HSE run on diamond-cubic Ge (Fd-3m), point defect Li(Ge), charge -1, 2 unpaired electrons (remark: rough, as its electronic state depends on the k-points; rough, as an atom is too loosely held to be harmonic) finished: radial force constant of the shortest Li–Ge pair = 4.1 eV/Å², Li–Ge stretching force constant for the 2nd to 4th nearest Ge atoms = 3.2 eV/Å²